Calculated properties

compound & space group & case & theory & remark & result \\
\hline
anatase (TiO$_{2}$) & - & Ni atom occupying a Ti lattice site, net spin 1 μB at charge -1 and 2 μB at charge -2 & HSE06 hybrid DFT & a lower electronic state was found; such energies were too low in their lab check & vertical transition energy for radiative electron capture, initial charge state -1 0.89 eV; E$_{opt}$ (vertical), electron photoionization to the conduction band from charge -2 3.36 eV \\
Al1 N1 & - & Ga–vacancy complex (Ga$_\text{Al}$–V$_\text{Al}$), net spin 2 μB at charge +1 and 3 μB at charge 0 & DD-r2SCAN & may be a broken-symmetry spin state; such values missed their lab check & vertical transition energy for radiative electron capture, initial charge state +1 4.49 eV; E$_{opt}$ (vertical), electron photoionization to the conduction band from charge 0 5.62 eV; vertical photoluminescence energy for hole capture at charge 0 1.03 eV; vertical photoionization energy for hole emission from charge state +1 2.16 eV \\
4H-SiC & P6$_{3}$mc & S–C complex (S$_\text{C}$–C$_\text{i}$), on the hexagonal site of C, net spin 1 μB at charge +1 and 0 μB at charge 0, in a metastable form at charge 0 & r2SCAN meta-GGA & such energies were too low in their lab check & vertical transition energy for radiative electron capture, initial charge state +1 0.86 eV; E$_{opt}$ (vertical), electron photoionization to the conduction band from charge 0 1.87 eV; vertical photoluminescence energy for hole capture at charge 0 0.74 eV; vertical photoionization energy for hole emission from charge state +1 1.75 eV \\
MgO & Fm-3m & Au on Mg's site, net spin 0 μB at charge +3 and 1 μB at charge +2 & HSE06 hybrid DFT & such energies were too low in their lab check & vertical transition energy for radiative electron capture, initial charge state +3 4.17 eV; vertical photoionization energy for hole emission from charge state +3 2.37 eV \\
Hf1 O4 Zr1 & Pc & C–H complex (C$_\text{O}$–H$_\text{i}$), on the O site with 2 Hf + 1 Zr neighbours at a mean 2.11 Å, net spin 1 μB at charge +2 and 0 μB at charge +1, in a metastable form at charge +1 & r2SCAN meta-GGA & it has rearranged away from the named sites; one charge is never the lowest (negative U); such energies were too low in their lab check & vertical transition energy for radiative electron capture, initial charge state +2 1.80 eV; E$_{opt}$ (vertical), electron photoionization to the conduction band from charge +1 3.86 eV \\
monoclinic HfO2 & P21/c & Ba on Hf's site next to Ta on Hf's site, net spin 0 μB at charge +1 and 1 μB at charge 0 & HISS & a lower electronic state was found; one charge is never the lowest (negative U); such values missed their lab check & vertical transition energy for radiative electron capture, initial charge state +1 0.11 eV \\
β-Ga$_{2}$O$_{3}$ & - & K atom occupying a Ga lattice site, on the Ga site with 6 O neighbours at a mean 2.00 Å, net spin 1 μB at charge +1 and 0 μB at charge 0 & DD-r2SCAN & the same atoms are lower as another defect; the host also self-traps holes; such values missed their lab check & vertical photoluminescence energy for hole capture at charge 0 0.60 eV; vertical photoionization energy for hole emission from charge state +1 3.23 eV \\
Ga1 N1 & - & P–H complex (P$_\text{N}$–H$_\text{i}$), net spin 1 μB at charge 0 and 0 μB at charge -1, in a metastable form at charge 0 & r2SCAN meta-GGA & one charge is never the lowest (negative U); such energies were too low in their lab check & vertical transition energy for radiative electron capture, initial charge state 0 0.38 eV; E$_{opt}$ (vertical), electron photoionization to the conduction band from charge -1 1.62 eV; vertical photoluminescence energy for hole capture at charge -1 0.74 eV; vertical photoionization energy for hole emission from charge state 0 1.98 eV \\
alpha-quartz SiO$_{2}$ & - & vacancy–H complex (V$_\text{Si}$–H$_\text{i}$), net spin 1 μB at charge 0 and 0 μB at charge -1, in a metastable form at charge 0 and -1 & r2SCAN meta-GGA & such energies were too low in their lab check & vertical transition energy for radiative electron capture, initial charge state 0 3.11 eV; E$_{opt}$ (vertical), electron photoionization to the conduction band from charge -1 5.72 eV; vertical photoluminescence energy for hole capture at charge -1 0.88 eV; vertical photoionization energy for hole emission from charge state 0 3.49 eV \\
hexagonal La$_{2}$O$_{3}$ & P$\bar{3}$m1 & N atom occupying an O lattice site, net spin 1 μB at charge 0 and 0 μB at charge -1 & DD-r2SCAN & such values missed their lab check & vertical transition energy for radiative electron capture, initial charge state 0 2.23 eV; E$_{opt}$ (vertical), electron photoionization to the conduction band from charge -1 4.02 eV \\
monoclinic ZrO2 & P21/c & Mn on Zr's site, net spin 4 μB at charge -1 and 5 μB at charge -2 & HSE06 hybrid DFT & such energies were too low in their lab check & vertical transition energy for radiative electron capture, initial charge state -1 0.91 eV; E$_{opt}$ (vertical), electron photoionization to the conduction band from charge -2 3.97 eV \\
diamond-cubic Ge & Fd-3m & C on Ge's site next to N on Ge's site, net spin 1 μB at charge 0 and 0 μB at charge -1 & HISS & such values missed their lab check & vertical transition energy for radiative electron capture, initial charge state 0 0.30 eV; E$_{opt}$ (vertical), electron photoionization to the conduction band from charge -1 0.64 eV; vertical photoluminescence energy for hole capture at charge -1 0.42 eV; vertical photoionization energy for hole emission from charge state 0 0.76 eV \\
C & Fd-3m & Pt on C's site, net spin 2 μB at charge 0 and 3 μB at charge -1, in a metastable form at charge 0 & HISS & such values missed their lab check & vertical transition energy for radiative electron capture, initial charge state 0 1.74 eV; E$_{opt}$ (vertical), electron photoionization to the conduction band from charge -1 2.18 eV; vertical photoluminescence energy for hole capture at charge -1 3.83 eV; vertical photoionization energy for hole emission from charge state 0 4.28 eV \\
ZrSiO4 & I41/amd & Al on Si's site, net spin 2 μB at charge +1 and 1 μB at charge 0 & DD-r2SCAN & the same atoms are lower as another defect; such values missed their lab check & vertical transition energy for radiative electron capture, initial charge state +1 5.48 eV; vertical photoionization energy for hole emission from charge state +1 2.20 eV \\
wurtzite ZnO & P63mc & Ir on Zn's site, net spin 0 μB at charge +3 and 1 μB at charge +2 & r2SCAN meta-GGA & one charge would lose its carrier to a band; such energies were too low in their lab check & vertical transition energy for radiative electron capture, initial charge state +3 0.36 eV; vertical photoionization energy for hole emission from charge state +3 0.90 eV \\
cubic Y2O3 & Ia-3 & F on O's site, net spin 0 μB at charge +1 and 1 μB at charge 0 & r2SCAN meta-GGA & the host also self-traps holes; such energies were too low in their lab check & vertical photoluminescence energy for hole capture at charge 0 2.98 eV \\
diamond cubic Si & Fd-3m & Ge on Si's site next to Pt on Si's site, net spin 1 μB at charge +1 and 0 μB at charge 0 & DD-r2SCAN & the spin is unsure; the pair isn't bound at some charges; such values missed their lab check & vertical transition energy for radiative electron capture, initial charge state +1 0.58 eV; E$_{opt}$ (vertical), electron photoionization to the conduction band from charge 0 0.90 eV; vertical photoluminescence energy for hole capture at charge 0 0.25 eV; vertical photoionization energy for hole emission from charge state +1 0.57 eV \\
Si2N2O & Cmc21 & vanadium (V, which isn't a vacancy) on Si's site, net spin 0 μB at charge +1 and 1 μB at charge 0 & HSE06 hybrid DFT & such energies were too low in their lab check & vertical transition energy for radiative electron capture, initial charge state +1 4.07 eV; E$_{opt}$ (vertical), electron photoionization to the conduction band from charge 0 5.87 eV; vertical photoluminescence energy for hole capture at charge 0 0.72 eV; vertical photoionization energy for hole emission from charge state +1 2.53 eV \\
ceria (CeO2) & Fm-3m & Sc on Ce's site, net spin 1 μB at charge 0 and 0 μB at charge -1 & HISS & such values missed their lab check & vertical transition energy for radiative electron capture, initial charge state 0 1.43 eV; vertical photoionization energy for hole emission from charge state 0 2.84 eV \\
hafnon (HfSiO$_{4}$) & - & Mn atom occupying a Hf lattice site, net spin 3 μB at charge 0 and 4 μB at charge -1 & HSE06 hybrid DFT & such energies were too low in their lab check & vertical transition energy for radiative electron capture, initial charge state 0 4.55 eV; E$_{opt}$ (vertical), electron photoionization to the conduction band from charge -1 7.15 eV; vertical photoluminescence energy for hole capture at charge -1 0.09 eV; vertical photoionization energy for hole emission from charge state 0 2.69 eV \\
α-Al$_{2}$O$_{3}$ & R$\bar{3}$c & Si atom occupying an Al lattice site, net spin 1 μB at charge 0 and 0 μB at charge -1, in a metastable form at charge -1 & DD-r2SCAN & one charge is never the lowest (negative U); such values missed their lab check & vertical transition energy for radiative electron capture, initial charge state 0 0.12 eV; E$_{opt}$ (vertical), electron photoionization to the conduction band from charge -1 3.98 eV; vertical photoluminescence energy for hole capture at charge -1 6.17 eV; vertical photoionization energy for hole emission from charge state 0 10.03 eV \\
cubic In$_{2}$O$_{3}$ & - & Na atom occupying an In lattice site, on the In site with 6 O neighbours at a mean 2.18 Å, net spin 1 μB at charge -1 and 0 μB at charge -2 & HSE06 hybrid DFT & one charge is never the lowest (negative U); such energies were too low in their lab check & vertical transition energy for radiative electron capture, initial charge state -1 0.28 eV \\
In1 P1 & - & Nb atom occupying an In lattice site, net spin 1 μB at charge +1 and 2 μB at charge 0 & DD-r2SCAN & such values missed their lab check & vertical transition energy for radiative electron capture, initial charge state +1 0.71 eV; E$_{opt}$ (vertical), electron photoionization to the conduction band from charge 0 1.00 eV; vertical photoluminescence energy for hole capture at charge 0 0.48 eV; vertical photoionization energy for hole emission from charge state +1 0.77 eV \\
InGaZnO4 & P2/m & Hf on In's site next to a vacancy of Ga, with its cations ordered, on the In site with 6 O neighbours at a mean 2.19 Å, net spin 2 μB at charge 0 and 1 μB at charge -1 & HSE06 hybrid DFT & one charge is never the lowest (negative U); such energies were too low in their lab check & vertical transition energy for radiative electron capture, initial charge state 0 0.73 eV; E$_{opt}$ (vertical), electron photoionization to the conduction band from charge -1 2.74 eV; vertical photoluminescence energy for hole capture at charge -1 0.28 eV; vertical photoionization energy for hole emission from charge state 0 2.29 eV \\